an O vacancy in amorphous InGaZnO4 (cooled at 3 K/ps)
functional: DFT (r2SCAN)
remark: a learned potential made the glass; not checked against measurements; the RPA puts such levels lower in energy; leaves out sites that trap nothing; some of its traps are shallow in r2SCAN, and may ionise in a larger cell
σ of ε(+2/0) over sites: 0.42 eV
SD of the (+2/0) CTL over sites, with any downhill hop taken in both charge states: 0.33 eV
standard deviation among sites of the +2/0 charge transition level, both charge states confined to one site: 0.37 eV